DFT results

[PBEsol] Fe2Ni5 (C2/m, #12): V/N = 10.6 Å3/atom
[r²SCAN50] Zr3GeO8 (I-42m): theoretical maximum bandgap in the neighbourhood of the Fermi energy = 9.266 eV, theoretical HOMO-LUMO gap = 9.266 eV